Relaxed structures from a DFT study of the reaction O-H* + Hf(NEtMe)4 → O-Hf(NEtMe)3* + HNEtMe (first ligand exchange) on hydroxylated α-Al2O3(0001), with 15.3 bridging OH per nm²

They can include metastable forms and reference structures, such as a clean host or a free molecule. Learned potentials proposed many of the starting structures, and made any amorphous part.

A slab (Al49C9H44HfN3O84), relaxed in r2SCAN+rVV10 with the first 35 atoms held:
190
Lattice="12.5758 0 0 -6.2879 10.891 0 0 0 27.5" pbc="T T F"
Al 0.001 0 6
Al 8.085 1.556 6
Al 3.594 3.112 6
Al -0.897 4.668 6
Al 7.187 6.224 6
Al 2.696 7.78 6
Al -1.796 9.335 6
O 11.002 0.59 6.137
O 1.299 1.069 6.137
O 3.871 1.453 6.137
O 6.511 2.146 6.137
O 9.383 2.625 6.137
O -0.621 3.009 6.137
O 2.019 3.702 6.137
O 4.892 4.181 6.137
O 7.464 4.565 6.137
O -2.472 5.258 6.137
O 0.401 5.737 6.137
O 2.972 6.121 6.137
O 5.612 6.814 6.137
O -4.091 7.293 6.137
O -1.519 7.677 6.137
O 1.121 8.369 6.137
O 3.994 8.848 6.137
O 6.565 9.233 6.137
O -3.37 9.925 6.137
O -0.498 10.404 6.137
O 2.074 10.789 6.137
Al 5.391 1.038 7.002
Al 0.899 2.594 7.002
Al 8.984 4.149 7.002
Al 4.492 5.705 7.002
Al 0.001 7.261 7.002
Al -4.49 8.817 7.002
Al 3.594 10.373 7.002
Al 2.695 0.518 7.281
Al 10.78 2.075 7.281
Al 6.291 3.631 7.281
Al 1.795 5.186 7.28
Al -2.694 6.743 7.281
Al 5.391 8.298 7.282
Al 0.899 9.856 7.279
O 4.275 0.069 8.28
O 6.789 0.561 8.276
O 9.599 0.933 8.277
O -0.214 1.618 8.28
O 2.298 2.115 8.279
O 5.107 2.492 8.283
O 7.87 3.178 8.279
O 10.384 3.671 8.281
O 0.615 4.044 8.28
O 3.376 4.733 8.283
O 5.888 5.225 8.281
O 8.703 5.601 8.28
O -1.116 6.291 8.278
O 1.399 6.785 8.275
O 4.204 7.154 8.282
O 6.972 7.842 8.281
O -3.092 8.339 8.277
O -0.286 8.714 8.278
O 2.478 9.401 8.28
O 4.993 9.891 8.277
O -4.774 10.265 8.277
Al 8.089 1.558 9.148
Al 3.595 3.11 9.148
Al 2.691 7.78 9.147
Al -1.8 9.338 9.15
Al -0.9 4.669 9.159
Al 7.191 6.22 9.15
Al -6.283 10.884 9.151
Al 5.387 1.042 9.613
Al 0.897 2.582 9.609
Al 8.991 4.155 9.619
Al 4.489 5.71 9.612
Al -0.014 7.272 9.604
Al -4.489 8.812 9.617
Al 3.595 10.371 9.609
O 0.208 5.639 10.44
O 8.364 0.126 10.457
O 11.189 0.471 10.459
O 1.121 0.955 10.462
O 3.866 1.68 10.468
O 6.696 2.038 10.467
O 9.201 2.52 10.465
O -0.61 3.228 10.465
O 2.206 3.593 10.468
O 4.691 4.083 10.483
O 7.465 4.787 10.458
O -2.274 5.141 10.484
O 2.957 6.333 10.472
O 5.798 6.704 10.461
O 8.307 7.183 10.473
O -1.525 7.901 10.465
O 1.304 8.26 10.466
O 3.81 8.735 10.462
O 6.567 9.449 10.468
O -3.184 9.813 10.468
O -0.681 10.303 10.46
Al 1.748 5.177 11.322
Al 2.702 0.512 11.404
Al 10.786 2.066 11.381
Al 6.294 3.634 11.387
Al -2.682 6.725 11.417
Al 5.396 8.291 11.403
Al 0.907 9.867 11.372
Al 12.56 0.007 11.719
Al 8.069 1.584 11.721
Al 3.572 3.13 11.72
Al 7.167 6.247 11.715
Al 2.698 7.809 11.717
Al -1.809 9.341 11.713
Al -0.864 4.652 11.756
O 4.215 7.303 12.548
O 6.942 0.451 12.61
O 9.607 1.092 12.563
O -0.412 1.538 12.592
O 2.434 2.02 12.591
H 0.345 2.148 12.615
O 5.108 2.669 12.563
O 7.658 3.099 12.629
O -2.03 3.532 12.61
O 6.027 5.115 12.571
O 8.685 5.761 12.585
O -1.312 6.187 12.581
H 0.663 7.124 12.602
O 6.764 7.76 12.633
O -2.942 8.222 12.609
O -0.253 8.882 12.56
O 2.282 9.333 12.612
O 5.132 9.777 12.599
H 3.036 9.947 12.636
O -4.765 10.438 12.576
O -2.213 10.86 12.627
H 4.818 0.594 12.658
H 8.401 3.726 12.663
O 0.668 4.334 12.654
O 3.154 4.698 12.665
H 3.909 5.324 12.659
O 1.551 6.718 12.65
H 7.512 8.38 12.657
H 7.35 0.164 13.431
H 6.363 4.86 13.432
H -0.149 9.222 13.449
H 9.778 1.337 13.472
H 2.666 1.851 13.508
H 5.34 2.794 13.481
H -1.668 3.249 13.452
H 8.818 6.023 13.496
H -0.982 6.304 13.494
H 4.293 7.415 13.498
H -2.611 8.015 13.485
H 5.451 9.495 13.459
H -4.6 10.686 13.486
Hf 1.608 5.117 14.325
H -0.175 2.612 14.617
H 4.68 4.515 14.693
H 0.78 8.143 14.911
H 5.394 6.1 14.998
H 3.244 8.713 14.996
N -0.014 6.217 15.132
H -0.991 8.104 15.123
H 0.883 1.392 15.267
C 4.621 5.392 15.339
N 3.279 5.929 15.326
H 4.085 2.295 15.449
C 0.503 2.412 15.443
H -1.198 4.517 15.383
C -0.036 7.633 15.43
N 1.544 3.413 15.518
H 4.823 8.221 15.649
H -2.032 6.027 15.704
C -1.067 5.502 15.845
C 3.758 8.328 15.882
H 2.957 1.064 16.029
C 3.454 2.001 16.292
C 3.152 6.99 16.316
H -0.083 2.373 16.377
H 4.912 5.073 16.355
H 0.076 7.853 16.501
C 2.453 3.11 16.616
H 2.098 7.142 16.554
H 3.676 9.075 16.676
H 2.998 4.016 16.886
H 4.107 1.796 17.144
C -0.814 5.308 17.336
H 3.629 6.672 17.259
H 1.871 2.812 17.505
H 0.121 4.762 17.479
H -1.626 4.74 17.797
H -0.74 6.262 17.861
